formula; symmetry; theory; density of states within about 0.2 eV of the Fermi level [states/eV per atom]
ordered Ti2Ga0.5Al0.5N; P-6m2, No. 187; LDA; 0.432